Simulation summary

compound  symmetry  functional  result
AlCuNi  P63/mmc  r²SCAN  nearest-neighbour bond length d(Ni–Al) 2.35 Å; nearest-neighbour spacing d(Cu–Cu) 2.48 Å
AuAg2La3  P4/mmm  r²SCAN  nearest-neighbour bond length d(La–Au) 3.25 Å; nearest-neighbour bond length d(La–Ag) 3.29 Å